DFT results

According to rev-vdW-DF2, Mo2BSi [P63/mmc] has a N(E) within ~0.2 eV of EF of 0.472 states/eV per atom.